Computed values

LAK on r²SCAN geometries predicts that an O atom (neighbours Ga at 1.78 Å (which has 3 O), Ga at 1.92 Å (5 O), Ga at 1.94 Å (5 O); 3.02 Å from the defect) at an O vacancy with one H 2.1 Å away (charge 0; as H on metal; the missing O was bonded to 3 Ga; the metals nearest to the vacant site are Ga at 1.1 Å, Ga at 1.8 Å, Ga at 3.0 Å, Ga at 3.5 Å and Ga at 3.7 Å) in Ga2O3 in the amorphous state (remark: not checked against measurements; a learned potential made the glass; this form is never the stable one in HSE06) has a one-third of the trace of the ¹⁷O hyperfine tensor of -49.6 MHz, a smallest-magnitude ¹⁷O A-tensor principal component of -35.2 MHz, a ¹⁷O hyperfine coupling Ayy (intermediate-magnitude principal value) of -35.8 MHz and a principal ¹⁷O hyperfine coupling constant of largest magnitude of -77.9 MHz.

r²SCAN gives an O atom (neighbours Ga at 1.81 Å (which has 4 O), Zn at 1.95 Å (4 O), In at 2.06 Å (4 O); 2.77 Å from the defect) at an O vacancy with one H 3.1 Å away (charge 0; as H on metal; the missing O was bonded to 2 Ga and 1 Zn; the metals nearest to the vacant site are In at 1.9 Å, Zn at 2.2 Å, Ga at 2.7 Å, In at 3.0 Å and Ga at 3.1 Å) in amorphous In-Ga-Zn-O (In:Ga:Zn = 1:1:2) (remark: not checked against measurements; a learned potential made the glass; it may ionize in a larger cell; this form is never the stable one in HSE06) a one-third of the trace of the ¹⁷O hyperfine tensor of -68.1 MHz, a smallest-magnitude ¹⁷O A-tensor principal component of -54.3 MHz, a ¹⁷O hyperfine coupling Ayy (intermediate-magnitude principal value) of -54.5 MHz and a principal ¹⁷O hyperfine coupling constant of largest magnitude of -95.5 MHz.